Q: What does LAK on r2SCAN geometries give for a Ga atom (bonded to 4 O; 3.18 Å from the defect) at interstitial H (charge -1; as H on metal; nearest metals Ga at 1.9 Å, In at 1.9 Å, Ga at 3.2 Å, Ga at 3.2 Å and Ga at 3.4 Å) in amorphous InGaZnO4 (remark: such values missed their lab check; a learned potential made the glass; usually not the lowest form at this charge; includes a lasting rearrangement of the glass)?
A: The ⁷¹Ga quadrupole coupling C_Q (eQV_zz/h) is 15.2 MHz.